DFT results

Formula	Space group	Theory	Remark	Result
Ta2Nb3Mo2	R-3m	DFT (r2SCAN)	-	Ta-5d N(EF) per eV per Ta atom 0.75; Nb-4d N(EF) per eV per Nb atom 0.91; Mo-4d N(EF) per eV per Mo atom 0.71
Pr2Ni2I	#63	r2SCAN+rVV10	-	Pr-5d N(EF) per eV per Pr atom 0.54; Ni-3d N(EF) per eV per Ni atom 0.85; I-5p N(EF) per eV per I atom 0.032
NiIrPt	#129	DFT (r2SCAN)	-	magnitude of ms(Ni) with SOC 0.72 μB; magnitude of ms(Ir) with SOC 0.27 μB
Mg2Ir3Si	#65	DFT (r2SCAN)	-	ρλ product along the least favorable axis 17.8 ×10⁻¹⁶ Ω m²
Pa2TeCl8	#12	r2SCAN+rVV10	-	conduction-band density-of-states effective mass 21 m_0; effective density of states at the conduction band edge at 300 K 2.5e+21 cm⁻³; energy separation to the next conduction band 0.00 eV; effective mass of holes 30 m_0; DOS effective mass m*_DOS (holes) 12 m_0; effective density of states for holes at T = 300 K 1e+21 cm⁻³
AgPdTe4	#10	r2SCAN+rVV10	metallic, and in good metals electrons carry most of the heat	ratio of bulk modulus to shear modulus 2.52; speed of longitudinal sound waves 3.38 km s⁻¹; transverse wave speed cT 1.72 km s⁻¹; Debye-averaged speed of sound 1.93 km s⁻¹; θD 195 K; theoretical minimum κL 0.44 W m⁻¹ K⁻¹
Y3Ni6Sn5	Immm	DFT (r2SCAN)	-	Y-4d N(EF) per eV per Y atom 0.86; Ni-3d N(EF) per eV per Ni atom 0.84; Sn-5s N(EF) per eV per Sn atom 0.048; Sn-5p N(EF) per eV per Sn atom 0.48
Ca5Sn3S11	#2	hybrid DFT (HSE06)	-	calculated E_gap 3.0 eV